Calculated properties

When V_O defect in the interface region of a-ZrO$_{2}$ on a-SiO$_{2}$ (4.7 Å into the amorphous ZrO2 from interface 2, at a site bonded to 2 Zr) is calculated with r²SCAN (remark: one site in one model; a metastable level in HSE06; the glass itself may hold the carrier; the same calculation in HSE06 missed its lab check), the thermodynamic charge-state transition energy (+1/0) measured from the valence band top of amorphous ZrO$_{2}$ is 3.52 eV.